First-principles data

crystal  space group  theory  remark  result
As1 Zn1 Zr2  Amm2, orthorhombic  r2SCAN  -  elastic constant (C44) 68.6 GPa; elastic constant (C55) 58.1 GPa; elastic constant (C66) 131 GPa
Hf1 Mo1 Ta1  Imma, orthorhombic  r2SCAN  -  resistivity times mean free path along worst axis 12.3 ×10⁻¹⁶ Ω m²
Bi2 Pd6 Sb1 Sr3  P-3m1, trigonal  r2SCAN  metallic, and in good metals electrons carry most of the heat  bulk over shear modulus 2.62; longitudinal sound speed 2.95 km/s; transverse sound speed 1.48 km/s; mean sound speed 1.66 km/s; Debye temperature 171 K; minimum lattice thermal conductivity 0.39 W/(m K)
Ir4 Rh1 Ti1  Cmmm, orthorhombic  r2SCAN  -  unscreened plasma energy of free electrons 5.52 eV; least unscreened plasma energy over polarisations 4.06 eV; plasmonic quality −ε1/ε2 at 633 nm 0.14; sunlight absorbed by an opaque piece 30 %; daylight through a 10 nm film 9 %; width of hyperbolic range 0.00 eV